Calculated properties

compound; space group; functional; remark; net magnetization [μB per atom]
dichlorophosphazene; #40; rev-vdW-DF2; -; 0.00
Lu3BiO6; #73; r2SCAN meta-GGA; -; 0.00
GdNi8BeSi4; #140; r2SCAN meta-GGA; the magnetic order is undecided; 0.00
CsCuSe; #63; GGA-PBE; -; 0.00
barium magnesium tungstate; #164; r2SCAN+U; -; 0.00
Li4TiS4; I-4; r2SCAN meta-GGA; -; 0.00
Tl2HgCd2Te4; #15; r2SCAN+rVV10; -; 0.00
CaYMn2O6; #31; r2SCAN meta-GGA; -; 0.70